formula, case, functional, remark, vacuum-referenced highest occupied level of the reacted slab once any volatile product has desorbed [eV], "lowest unoccupied orbital energy of the slab on the vacuum scale after the step, once any gaseous product has left [eV]", "change in slab dipole per cell along the outward normal from before to after the step, once any volatile product has left [e Å]"
amorphous SiO2 with 4.1 × 10¹⁴ OH groups/cm², "reaction O-H* + O-Mg(OH)* → (O)2Mg* + H2O (condensation; following O-H* + MgCp2 → O-Mg(C5H5)* + CpH and then O-Mg(C5H5)* + H2O → O-Mg(OH)* + CpH; the grafted Mg is bonded to one O and two OH of the surface), periodic cell with a 1.45 nm² cross section", r²SCAN+rVV10, one patch of a glass that a learned potential made; the starting surface has a lower form, -7.60, -1.87, -0.02